First-principles data

H/Ru(0001) (θ = 1 ML, fcc hollows), reaction MoOCl4 → MoOCl3* + Cl*, 1.01 nm² cell
functional: r2SCAN+rVV10
remark: this method missed its lab check on barriers; the saddle may be that of another motion
transition-state energy (relative to the separated reactants): -0.46 eV

bare tungsten(110), MoO2Cl2 adsorbed on a full inhibitor layer of ethanol (bound by EtOH → C2H5O* + ½ H2; 6.7 per nm²), less one molecule per cell,, 1.48 nm² cell
functional: optB88-vdW//r2SCAN+rVV10
remark: not checked against measurements; it binds more strongly between the inhibitors; the adsorbed precursor is ionized, so this holds only at about one per cell; the reference layer relaxed to a lower form
molecular adsorption energy (negative if bound): -0.86 eV

clean (100)-oriented TiN surface, reaction ZrCp(NMe2)3 → Zr(C5H5)(NMe2)2* + NMe2* (ZrCp(NMe2)3 = (cyclopentadienyl)tris(dimethylamido)zirconium) at a full inhibitor layer of aniline (bound by aniline → C6H6N* + ½ H2; 4.5 per nm²), 1.78 nm² cell, gas at 10 Pa
functional: transition-state theory on optB88-vdW//r2SCAN+rVV10
remark: not checked against measurements; from a constrained structure, not a true saddle; its electronic state is in doubt; the final products' energy is unknown; the inhibitors move aside, over an unknown barrier; with estimated vibrations
log10 of the net rate per site in s⁻¹, ignoring competing reactions (150 °C): -56.7
log10 of the net rate per site in s⁻¹, ignoring competing reactions (250 °C): -47.2
log10 of the net rate per site in s⁻¹, ignoring competing reactions (350 °C): -40.7

amorphous HfO$_2$ with 6.7×10¹⁴ OH/cm², reaction HfCl4 → HfCl3* + Cl* at a full inhibitor layer of methanethiol (bound by MeSH + OH* → CH3S* + H2O; 3.3 per nm²), 1.19 nm² cell
functional: HSE06-D3(BJ)//r2SCAN+rVV10
remark: not checked against measurements; one patch of a glass that a learned potential made
reaction energy (from the separated reactants to the adsorbed products): -1.80 eV

hydroxylated monoclinic ZrO2(-111), with 4.5 bridging OH per nm², carrying the product of O-H* + RuCpEt(CO)2 → O-RuEt(CO)2* + CpH, reaction RuEt(CO)2* + H2 → RuH(CO)2* + C2H6, 1.33 nm² cell
functional: r2SCAN+rVV10
remark: the reference surface relaxed to a lower form
Bader charge of the reacting Ru atom at the transition state: 1.06 e
Bader charge of the reacting C atom at the transition state: -0.22 e

disordered RuO$_2$ adlayer on Ru(0001) with surface OH coverage of 3.8 per nm² (model of native RuOx on Ru), reaction O-H* + HfCpCl3 → O-HfCl3* + CpH (HfCpCl3 = trichloro(cyclopentadienyl)hafnium), 1.57 nm² cell, gas at 10 Pa
functional: transition-state theory on rev-vdW-DF2//r2SCAN+rVV10
remark: not checked against measurements; its electronic state is in doubt; one patch of a glass that a learned potential made
Arrhenius activation energy of desorption of the gaseous product (250 °C): 0.62 eV
log10 of the rate constant of desorption of the gaseous product in s⁻¹ (250 °C): 10.8

amorphous SiO2 with 4.1 OH per nm², reaction O-H* + GaMe3 → O-GaMe2* + CH4 (GaMe3 = trimethylgallium) at a full inhibitor layer of (dimethylamino)trimethylsilane (bound by SiMe3(NMe2) + H* → SiC3H9* + C2H7N; 2.8 per nm²), less one molecule per cell,, 1.45 nm² cell, gas at 10 Pa
functional: transition-state theory on optB88-vdW//r2SCAN+rVV10
remark: not checked against measurements; one patch of a glass that a learned potential made; the slab has a lower form; with estimated vibrations
Arrhenius activation energy of the reaction from the adsorbed state (250 °C): 0.87 eV
log10 of the rate constant of the reaction from the adsorbed state in s⁻¹ (250 °C): 4.8
log10 of the reverse rate constant in s⁻¹ (250 °C): -8.5
Arrhenius activation energy of desorption of the gaseous product (250 °C): 0.16 eV
log10 of the rate constant of desorption of the gaseous product in s⁻¹ (250 °C): 11.8
log10 of the reaction probability per collision (250 °C): -8.0

bare rhodium(111), reaction SiMe3(NMe2) → SiMe3* + NMe2* (SiMe3(NMe2) = (dimethylamino)trimethylsilane), 0.99 nm² cell, gas at 10 Pa
functional: transition-state theory on rev-vdW-DF2//r2SCAN+rVV10
remark: this method missed its lab check on sticking probabilities; crowded by its periodic images; from a constrained structure, not a true saddle; its electronic state is in doubt; r2SCAN+rVV10's magnetism here may be an artefact; the product can fall back, so it assumes a further step that takes 1 s; with estimated vibrations
log10 of the net rate per site in s⁻¹, ignoring competing reactions (150 °C): 3.8
log10 of the net rate per site in s⁻¹, ignoring competing reactions (250 °C): 0.6
log10 of the net rate per site in s⁻¹, ignoring competing reactions (350 °C): -1.8
log10 of the net rate per site in s⁻¹, ignoring competing reactions (450 °C): -3.4

clean (001) surface of C54-TiSi$_2$, H2 adsorbed on a full inhibitor layer of aniline (bound by aniline → C6H6N* + H*; 4.5 per nm²), 1.57 nm² cell, gas at 10 Pa
functional: transition-state theory on rev-vdW-DF2//r2SCAN+rVV10
remark: r2SCAN+rVV10 missed its lab check on layers' densities and losses; the slab has a lower form
log10 of the equilibrium fractional coverage by the intact molecule, ignoring reactions (250 °C): -9.5

hydroxylated wurtzite ZnO(0001), with 5.6 bridging OH per nm², reaction HfCl4 → HfCl3* + Cl* at a full inhibitor layer of butanethiol (bound by BuSH + OH* → C4H9S* + H2O; 5.5 per nm²), 1.44 nm² cell, gas at 10 Pa
functional: transition-state theory on r2SCAN+rVV10
remark: not checked against measurements; a higher saddle may lie on the way; an unconfirmed saddle; other bonds change too; the polar slab has an unscreened field; with estimated vibrations
log10 of the prefactor of the reaction from the adsorbed state in s⁻¹ (250 °C): 11.3
log10 of the rate constant of the reaction from the adsorbed state in s⁻¹ (250 °C): -10.1

(0001) surface of wurtzite CoO bearing 5.7 bridging OH groups per square nanometre, representing cobalt native oxide, reaction O-H* + HfCl4 → O-HfCl3* + HCl at a full inhibitor layer of 3-hexyne (bound by hexyne + H* → C6H11*; 2.8 per nm²), 1.40 nm² cell, gas at 10 Pa
functional: transition-state theory on r2SCAN+rVV10
remark: not checked against measurements; from a constrained structure, not a true saddle; the separated products may be too high; the true top may be higher; with estimated vibrations
log10 of the net rate per site in s⁻¹, ignoring competing reactions (150 °C): -5.2
log10 of the net rate per site in s⁻¹, ignoring competing reactions (250 °C): -4.4
log10 of the net rate per site in s⁻¹, ignoring competing reactions (350 °C): -3.8

bare WC(0001), W termination, reaction Ru(tmm)(CO)3 → Ru(tmm)(CO)2* + CO* (Ru(tmm)(CO)3 = tricarbonyl(trimethylenemethane)ruthenium) at a full inhibitor layer of (dimethylamino)trimethylsilane (bound by SiMe3(NMe2) → SiC4H12N* + CH3*; 1.1 per nm²), 0.88 nm² cell, gas at 10 Pa
functional: transition-state theory on rev-vdW-DF2//r2SCAN+rVV10
remark: not checked against measurements; the product can fall back, so it assumes a further step that takes 1 s; with estimated vibrations
log10 of the net rate per site in s⁻¹, ignoring competing reactions (150 °C): 3.0
log10 of the net rate per site in s⁻¹, ignoring competing reactions (250 °C): 2.5
log10 of the net rate per site in s⁻¹, ignoring competing reactions (350 °C): 2.2

amorphous MoO3 with 4.1 OH per nm² (a model of molybdenum's native oxide), reaction [C2H5O]* + MoO2Cl2 → Cl* + [C2H5O]MoO2Cl at a full inhibitor layer of ethanol (bound by EtOH + OH* → C2H5O* + H2O; 3.4 per nm²), 1.46 nm² cell
functional: optB88-vdW//r2SCAN+rVV10
remark: not checked against measurements; one patch of a glass that a learned potential made
reaction energy (from the separated reactants to the adsorbed products): -0.79 eV
reaction energy (from the separated reactants to the separated products): 0.19 eV

(0001) facet of hexagonal La$_2$O$_3$ bearing 10.0 hydroxyl (OH) groups per square nanometer, MoF6 adsorbed, 1.20 nm² cell
functional: transition-state theory on r2SCAN+rVV10
remark: not checked against measurements; includes a surface proton's move; the slab has a lower form; the surface has many forms, and lower ones may exist
Arrhenius activation energy of molecular desorption (250 °C): 3.47 eV
log10 of the prefactor of molecular desorption in s⁻¹ (250 °C): 18.8
log10 of the rate constant of molecular desorption in s⁻¹ (150 °C): -22.5
log10 of the rate constant of molecular desorption in s⁻¹ (250 °C): -14.6
log10 of the rate constant of molecular desorption in s⁻¹ (350 °C): -9.3
log10 of the rate constant of molecular desorption in s⁻¹ (450 °C): -5.4

Si(100)-(2×1), with one H on each dimer atom, carrying the product of Si-H* + Ru(tmm)(CO)3 → Si-Ru(CO)3(tmm·H)*, reaction Ru(CO)3(tmm·H)* + H2 → Ru(CO)2(tmm·H)(H2)* + CO, 1.18 nm² cell, gas at 10 Pa
functional: transition-state theory on HSE06-D3(BJ)//r2SCAN+rVV10
remark: not checked against measurements; from a constrained structure, not a true saddle; the precursor's own reaction is doubtful; with estimated vibrations
log10 of the net rate per site in s⁻¹, ignoring competing reactions (150 °C): -12.8
log10 of the net rate per site in s⁻¹, ignoring competing reactions (250 °C): -9.7
log10 of the net rate per site in s⁻¹, ignoring competing reactions (350 °C): -7.6
log10 of the net rate per site in s⁻¹, ignoring competing reactions (450 °C): -6.1

adsorbate-free Ge(100) with p(2×2) dimer buckling, reaction Si2H6 → SiH3* + SiH3*, 1.28 nm² cell
functional: r2SCAN+rVV10
remark: an unconfirmed saddle
lower bound on the transition state's imaginary frequency: 169 cm-1

bare Cu(111) versus β-Si3N4(0001) with 6.0 OH and 6.0 NH per nm², initial uptake of (cyclopentadienyl)trimethoxohafnium with no inhibitor, precursor at 10 Pa
functional: transition-state theory on optB88-vdW//r2SCAN+rVV10 (no better than guessing on published processes)
remark: r2SCAN+rVV10 missed its lab check on sticking probabilities; first steps on ideal surfaces, not a film's selectivity; the slab has a lower form; this approach missed its lab check on selectivity
log10 of the uptake rate on Cu(111) over that on hydroxylated Si3N4 (250 °C): -6.0

bare cubic TaN(100), distorted, reaction RuCpEt(CO)2 → Ru(C5H5)(CO)2* + Et* (RuCpEt(CO)2 = dicarbonyl(cyclopentadienyl)(ethyl)ruthenium), 1.54 nm² cell, gas at 10 Pa
functional: transition-state theory on rev-vdW-DF2//r2SCAN+rVV10
remark: this method missed its lab check on sticking probabilities; a structure isn't fully relaxed; its electronic state is in doubt; the ideal slab's distortion is peculiar to this cell
log10 of the net rate per site in s⁻¹, ignoring competing reactions (150 °C): 4.2
log10 of the net rate per site in s⁻¹, ignoring competing reactions (250 °C): 4.2
log10 of the net rate per site in s⁻¹, ignoring competing reactions (350 °C): 4.1
log10 of the net rate per site in s⁻¹, ignoring competing reactions (450 °C): 4.1

Mo(110), with half a layer of O in threefold hollows (2×1), (cyclopentadienyl)tris(dimethylamido)hafnium adsorbed, 1.12 nm² cell
functional: transition-state theory on r2SCAN+rVV10
remark: not checked against measurements; crowded by its periodic images
Arrhenius activation energy of molecular desorption (250 °C): 1.81 eV
log10 of the prefactor of molecular desorption in s⁻¹ (250 °C): 23.0
log10 of the rate constant of molecular desorption in s⁻¹ (150 °C): 1.5
log10 of the rate constant of molecular desorption in s⁻¹ (250 °C): 5.6
log10 of the rate constant of molecular desorption in s⁻¹ (350 °C): 8.4
log10 of the rate constant of molecular desorption in s⁻¹ (450 °C): 10.4

bare Cu(111), (cyclopentadienyl)tris(dimethylamido)hafnium adsorbed on a full inhibitor layer of thiophene (bound by thiophene → C4H3S* + ½ H2; 4.7 per nm²), less one molecule per cell,, 1.48 nm² cell
functional: rev-vdW-DF2//r2SCAN+rVV10
remark: not checked against measurements; the inhibitors move aside, over an unknown barrier
molecular adsorption energy (negative if bound): -0.61 eV

amorphous Al$_2$O$_3$ bearing 7.2 fluorine atoms per square nanometer, tetrakis(tert-butoxo)hafnium adsorbed, 2.22 nm² cell
functional: transition-state theory on optB88-vdW//r2SCAN+rVV10
remark: not checked against measurements; includes a rearrangement of the surface; one patch of a glass that a learned potential made; the slab has a lower form
Arrhenius activation energy of molecular desorption (250 °C): 2.68 eV
log10 of the rate constant of molecular desorption in s⁻¹ (150 °C): -8.3
log10 of the rate constant of molecular desorption in s⁻¹ (250 °C): -2.2
log10 of the rate constant of molecular desorption in s⁻¹ (350 °C): 2.0
log10 of the rate constant of molecular desorption in s⁻¹ (450 °C): 4.9

bare W(110) versus amorphous Si3N4 with 4.3 NH2 and 4.3 NH per nm², initial uptake of (cyclopentadienyl)tris(dimethylamido)hafnium with no inhibitor, precursor at 10 Pa
functional: transition-state theory on optB88-vdW//r2SCAN+rVV10 (no better than guessing on published processes)
remark: r2SCAN+rVV10 missed its lab check on sticking probabilities; first steps on ideal surfaces, not a film's selectivity; one patch of a glass that a learned potential made; the slab has a lower form; this approach missed its lab check on selectivity; uptake on Si3N4 may be too low; uptake on W(110) may be too high
log10 of the uptake rate on W(110) over that on Si3N4 (150 °C): 1.1
log10 of the uptake rate on W(110) over that on Si3N4 (250 °C): 2.4
log10 of the uptake rate on W(110) over that on Si3N4 (350 °C): 3.3

amorphous WO3 with 4.1 OH per nm² (a model of tungsten's native oxide), carrying the product of O-H* + MoO2Br2 → O-MoO2Br* + HBr, reaction MoO2Br* + H2 → MoHO2* + HBr, 1.46 nm² cell, gas at 10 Pa
functional: transition-state theory on ωB97M-V//r2SCAN+rVV10
remark: not checked against measurements; one patch of a glass that a learned potential made
Arrhenius activation energy of the reaction from the adsorbed state (250 °C): 1.02 eV
log10 of the rate constant of the reaction from the adsorbed state in s⁻¹ (250 °C): 0.2
log10 of the reverse rate constant in s⁻¹ (250 °C): 9.1
Arrhenius activation energy of desorption of the gaseous product (250 °C): 0.30 eV
log10 of the rate constant of desorption of the gaseous product in s⁻¹ (250 °C): 11.3
log10 of the reaction probability per collision (250 °C): -12.1

bare NiSi(010), in the setting Pnma, whose b is the shortest axis, reaction MoO2Cl2 → MoOCl2* + O* at a full inhibitor layer of aniline (bound by aniline → C6H6N* + H*; 2.7 per nm²), less one molecule per cell,, 1.13 nm² cell, gas at 10 Pa
functional: transition-state theory on optB88-vdW//r2SCAN+rVV10
remark: not checked against measurements; the slab has a lower form; with estimated vibrations
Arrhenius activation energy of the reaction from the adsorbed state (400 °C): 0.67 eV
log10 of the rate constant of the reaction from the adsorbed state in s⁻¹ (400 °C): 8.2
log10 of the reverse rate constant in s⁻¹ (400 °C): 11.6
log10 of the forward rate per site in s⁻¹, ignoring the reverse reaction (400 °C): 4.2